formula, symmetry, case, theory, remark, result
amorphous SiO2 with 4.1 OH per nm², -, "band of the rock of CH3 bonded to N (the 2nd highest in wavenumber of 4 such; 2 modes per cell) at the reacting site before the step O-H* + O-SiMe2(NMe2)* → (O)2SiMe2* + HNMe2 (earlier: SiMe2(NMe2)2 binds at O-H and loses NMe2 as HNMe2), 1.5 nm² cell", r²SCAN+rVV10, "not checked against measurements; one small patch, and a learned potential made the glass", "infrared intensity (per cell, field normal to the surface) 48 km/mol"
glassy InGaZnO₄, -, "O atom (neighbours Ga at 1.92 Å (which has 4 O), Zn at 1.97 Å (4 O), In at 2.13 Å (5 O), Zn at 2.25 Å (5 O); 2.48 Å from the defect) at an O vacancy (charge 0; the missing O was bonded to 3 In and 1 Ga; nearest metals Ga at 1.8 Å, In at 2.0 Å, In at 2.3 Å, In at 2.6 Å and Ga at 3.6 Å), 1 eV line broadening, absolute energy scale set by the measured peak of ZnO", r²SCAN with half a core hole, not checked against measurements; a learned potential made the glass; it may ionize in a larger cell, peak cross-section of the O K-edge absorption (1st of 3 peaks) 0.71 Mb; peak cross-section of the O K-edge absorption (2nd of 3 peaks) 1.15 Mb; peak cross-section of the O K-edge absorption (3rd of 3 peaks) 0.68 Mb
amorphous oxide with a metal composition of In:Ga:Zn = 4:2:3, -, "In atom (bonded to 5 O at 2.04 to 2.26 Å), quenched, defect-free, sample ID 1", r²SCAN with semicore states, "such values missed their lab check, which had only other elements; a learned potential made the glass", quadrupole coupling C_Q of ¹¹⁵In -346 MHz
tungsten carbide (101̄0) surface, "P6̄m2, hexagonal", "WC-type structure, 17.7 Å slab, relaxed in the 1×1 cell, cut between atomic planes 1.68 Å apart, with C outermost on one side and W on the other, on the side cut with C outermost, for the C atom 2.32 Å below the outermost atom", r2SCAN meta-GGA, -, outward displacement from the bulk site -0.01 Å; lateral displacement from the bulk site 0.00 Å; Bader charge -1.42 e; shortest C-W distance 2.194 Å
lanthanum disilicide, "I4₁/amd, tetragonal", off-center Si on La's site, RPBE + dilute-defect thermodynamics, not checked against measurements, effective formation energy at low temperature (stoichiometric crystal) 1.33 eV
amorphous Al₂O₃ surface at a coverage of 7.2 F atoms per nm², -, "surface Al atom (bonded to 2 F and 2 O, and to Cl of the adsorbate; 0.1 Å below the adsorbate-free surface's top heavy atom) beside intact adsorbed BCl3, θ = 0.90 nm⁻²", HSE06 ΔSCF on r²SCAN+rVV10 geometries, "its lab check passed, but had no case like this; one small patch, and a learned potential made the glass; the surface is metastable, as it has a lower form; partly dissociated, with a bond stretched by over 18%; its calibration, in a metal, may not carry over; at best metastable, as a reacted form is lower; a bond of the surface opens", "core-level Al 2p3/2 binding energy (from the vacuum level of the adsorbate-free surface, calibrated to one measured line) 81.35 eV"
clean Si(001)-(2×1) with a top layer of As, -, "reaction Ge (adatom) + As (top layer) → Ge (top layer) + As (adatom) (incorporation of an adatom), 2.36 nm² simulation cell", rev-vdW-DF2//r²SCAN+rVV10, not checked against measurements; includes a rearrangement of the surface, incorporation energy (negative if favourable) 0.65 eV
trifluoroacetylacetone (enol) adsorbed on bare RuAl(110), -, "molecular adsorbate, areal density 1.00 nm⁻²", rev-vdW-DF2, the same calculation in r2SCAN+rVV10 missed its lab check, adsorption energy (negative if bound) -1.84 eV
"isolated Fe atom on defective free-standing ML GaS (one V_S, upper face)", -, "adsorbed from above, 63-atom sheet supercell", r²SCAN+rVV10, -, highest filled level relative to the vacuum (on the atom's side) -5.24 eV; lowest empty level relative to the vacuum (on the atom's side) -3.87 eV
"H-transfer step from adsorbed CH₃C(O)₂CHC(CH₂)O to the Mo(110) surface, CH₃C(O)₂CHC(CH₂)O* → CH₃C(O)₂CHC(CH)O* + H*", -, -, rev-vdW-DF2, this method missed its lab check, activation barrier from the adsorbed reactant 0.72 eV
O-site vacancy in 1:1 In:Ga amorphous oxide (cation atomic ratio), -, model 7 (180 atoms/cell), r²SCAN + transition-state theory, a learned potential made the glass; not checked against measurements; corrected for the glass's own relaxation, "log10 of the defect's diffusivity in cm²/s (charge +2, at 100 °C) -19.6; log10 of the defect's diffusivity in cm²/s (charge +2, at 200 °C) -16.0; log10 of the defect's diffusivity in cm²/s (charge +2, at 300 °C) -13.8; log10 of the defect's diffusivity in cm²/s (charge +2, at 400 °C) -12.2"
"N_Ni in NiAl(100) (Al-terminated, site depth 4.3 Å)", -, N shifts off the site during geometry optimization, r²SCAN+rVV10 on rescaled rev-vdW-DF2 geometries, the same calculation in rev-vdW-DF2 missed its lab check on pure metals; the clean slab may be magnetic, "substitution energy (N taken from gaseous NH3 minus 3/2 H2, Ni returned to ferromagnetic solid Ni) 2.38 eV"
HfO2, Pca21, "F migration by the interstitial mechanism, path: the lowest for long-range travel along one line, charge -1", HSE06 hybrid DFT, not checked against measurements, lowest principal value of the saddle's elastic dipole less the ground state's orientation average (positive if it expands the crystal) -9.0 eV; middle principal value of the saddle's elastic dipole less the ground state's orientation average (positive if it expands the crystal) -1.1 eV; highest principal value of the saddle's elastic dipole less the ground state's orientation average (positive if it expands the crystal) 10.9 eV
Al in place of one Ru atom 0.2 Å below the Ru/Si-terminated CsCl-type RuSi(110) surface, -, -, BEEF-vdW on rescaled rev-vdW-DF2 geometries, the same calculation in rev-vdW-DF2 missed its lab check on pure metals, "substitution energy (Al taken from solid Al, Ru returned to solid Ru) 1.03 eV; segregation energy (from the like site 4.2 Å deep, negative if this site is favored) -1.32 eV"
Ni(CO)₄ adsorbed on Ni-terminated δ-Ni₂Si(100) (axes b < a < c), -, -, optB88-vdW//rev-vdW-DF2, "the same calculation in rev-vdW-DF2 missed its lab check on binding energies; some starts fell apart, so it may be short-lived", harmonic free energy of adsorption at 10 Pa (200 °C) -0.79 eV; harmonic free energy of adsorption at 10 Pa (300 °C) -0.53 eV; harmonic free energy of adsorption at 10 Pa (400 °C) -0.27 eV
gaseous Zn(OMe)2, -, -, PBE0-D3(BJ), -, Zn-O distance (centre to ligand) 1.752 Å; intrinsic atomic orbital charge on the central Zn 1.42 e; Bader charge on the central Zn 1.23 e
amorphous Ga2O3, -, "Ga atom (neighbours O at 1.87, 1.89, 1.94, 1.98 and 2.17 Å; nearest metal Ga at 2.83 Å; 1.9 Å from the defect) at an O vacancy (charge +1; the missing O was bonded to 3 Ga; nearest metals Ga at 1.8 Å, Ga at 1.9 Å, Ga at 2.2 Å, Ga at 3.4 Å and Ga at 3.5 Å)", r2SCAN meta-GGA, a learned potential made the glass; this form is never the stable one in HSE06, net s spin on the atom (in its PAW sphere) 0.010 electrons; net p spin on the atom (in its PAW sphere) 0.015 electrons; net d spin on the atom (in its PAW sphere) 0.008 electrons
β-silicon nitride, -, "P-for-N substitution, N site with 3 Si ligands, mean bond length 1.74 Å, net spin moment 0 μB when the charge is 0 and 1 μB when it is -1", HISS, "one charge is never the lowest (negative U); the carrier changes its orbital on the way; such barriers missed their lab check, and real ones can be far lower", classical capture barrier from the configuration-coordinate curves (electron capture at charge 0) 0.14 eV
bixbyite indium oxide, -, "O vacancy, total magnetic moment 0 μB for q = +2 and 1 μB for q = +1", HISS, such values missed their lab check, vertical photoionization energy (electron release from charge +1) 1.12 eV
anatase TiO2, I41/amd, interstitial Cu, DD-RSH-CAM, a lower state may be missing; this method missed its lab check on levels, emission width at 300 K (electron capture at charge +3) 0.83 eV
the gas-phase reaction Zr(CH3O)(MeCp)2(CH3) → Zr(CH3O)(MeCp)(CH3) + MeCp, -, -, PBE0-D3(BJ), not checked against measurements, reaction enthalpy at 298 K 371.9 kJ/mol; reaction entropy at 298 K and 1 bar 240 J/(mol K)
[Au(C₂O₄)(H₂O)₂]⁺(aq), -, "square planar, singlet, ligand bound by 2 carboxyl O; ligand, in any protonation state: oxalate", B3LYP-D4/C-PCM with no outer waters, -, highest harmonic wavenumber 3721 cm-1
cubic diamond (carbon), -, "substitutional Au dopant, charge state 0, 3 unpaired spins", HSE06 (partly with r²SCAN force constants) + T-matrix, "not checked against measurements; leaves out scattering by the defect's spin or reorientation; from a small supercell, whose images affect the defect strongly", resonant phonon-scattering frequency 4.5 THz
"bare, unpassivated (1̄11) surface of the monoclinic polymorph of ZrO₂", -, "C atom (in C4F4; bonded to 2 C, and to Zr of the surface) of reacted hexafluorobutadiene (split into C4F4 (on O and Zr) and 2 × F (on Zr)), θ = 0.75 nm⁻²", PBEsol ΔSCF on r²SCAN+rVV10 geometries, "its lab check passed, but had no case like this; other products may be lower; less sure, as electrons probably drifted into a level that the hole pulls down", "core-level C 1s binding energy (from the vacuum level of the adsorbate-free surface, calibrated to one measured line) 289.32 eV"
diamond (Fd-3m) with N on 0.781% of the C sites (1.4×10²¹ cm⁻³), -, "periodic array of neutral dopants, at the undoped r2SCAN lattice, site symmetry 3m, no spin-orbit coupling", r2SCAN meta-GGA, not checked against measurements; other states lie between the host-like edges, calculated change in the band gap on doping (between the host-like band edges) -0.045 eV
clean Ru(0001) surface, -, "reaction Hf(NMe2)4 → C8H23HfN4* + H* (by C-H scission; Hf(NMe2)4 = tetrakis(dimethylamido)hafnium) at a full inhibitor layer of pyridine (bound by pyridine → pyridine*; 2.5 per nm²), 1.57 nm² periodic slab model", r²SCAN+rVV10, "an unconfirmed saddle; the inhibitors move aside, over an unknown barrier", Bader charge of the reacting Ru atom at the transition state 0.03 e; Bader charge of the reacting C atom at the transition state 0.54 e; Bader charge of the reacting H atom at the transition state -0.18 e
reaction [Ru(H₂O)₆]³⁺ + C₄H₄NO₂⁻ ⇌ [Ru(C₄H₄NO₂)(H₂O)₅]²⁺ + H₂O in aqueous solution, -, "ligand, in any protonation state: succinimidate", PBE0-D3(BJ)/SMD//B3LYP-D4 with no outer waters, the same calculation in ωB97M-V/SMD missed its lab check; the method's mean absolute error on like measurements is 8.8 log units, log10 of the binding constant at 25 °C 25.5
diamond-cubic Ge, Fd-3m, "P migration by the interstitial mechanism, path: the lowest for long-range travel, charge +1", DFT (PBEsol), a rival form or path lies close; the same calculation in r2SCAN missed its lab check, migration volume (positive if pressure raises the barrier) -2.7 Å³; slope of the migration barrier with tensile biaxial strain in the (001) plane (minimum over orientations) -35 meV/%; slope of the migration barrier with tensile biaxial strain in the (001) plane (maximum over orientations) 73 meV/%; slope of the migration barrier with tensile strain under uniaxial stress along [110] (minimum over orientations) -50 meV/%; slope of the migration barrier with tensile strain under uniaxial stress along [110] (maximum over orientations) 76 meV/%
Si-alloyed SrTiO₃ perovskite with 1 Si on the Ti sublattice per 4 formula units, -, "P4/m symmetry, cell clamped at its zero-stress size and shape, pseudocubic a ≤ b ≤ c, single domain, T = 0 K", DFT-LDA, the same calculation in r2SCAN+rVV10 missed its lab check; omits the quantum motion that keeps real SrTiO3 non-polar, mean static permittivity 84.7; static permittivity along a 92.3; static permittivity along b 92.3; static permittivity along c 69.5
2×1-reconstructed Si(100) with both atoms of each dimer terminated by one H apiece, -, "reaction butanal → C4H8O(H)* (in which the surface's Si-H bond parts, with what it took from the surface in brackets), 1.18 nm² supercell, gas pressure 10 Pa", transition-state theory on rev-vdW-DF2//r²SCAN+rVV10, this method missed its lab check on sticking probabilities; with estimated vibrations, log10 of the rate constant of the reaction from the adsorbed state in s⁻¹ (250 °C) 0.5
gaseous AlCl3(PMe3)⁺, -, "doublet, cation of: trichloro(trimethylphosphine)aluminium", ωB97X-D3(BJ), -, Hirshfeld charge on the Al atom 0.47 e; Hirshfeld charge on each Cl atom -0.13 e; Hirshfeld charge on the trimethylphosphine ligand 0.93 e; Hirshfeld spin population on the Al atom 0.07; Hirshfeld spin population on each Cl atom 0.06; Hirshfeld spin population on the trimethylphosphine ligand 0.76
amorphous In-Ga-Zn oxide (In:Ga:Zn = 1:3:2), -, "O atom (neighbours Ga at 1.93 Å (which has 4 O), Ga at 1.96 Å (3 O), Ga at 2.01 Å (4 O), In at 2.41 Å (5 O); 2.36 Å from the defect) at an O vacancy (charge 0; the missing O was bonded to 3 Ga; nearest metals Ga at 1.4 Å, Ga at 1.7 Å, Ga at 2.1 Å, Ga at 3.5 Å and Ga at 3.5 Å)", HSE06 on r²SCAN geometries, such values missed their lab check; a learned potential made the glass, quadrupole coupling C_Q of ¹⁷O -4.01 MHz; field-gradient asymmetry η 0.34